1. Fr4Mg2SeS3 (space group Cm): HSE energy of mixing from Fr2MgS2 and Fr2MgSe2 in the Ibam structure 1.091 meV/atom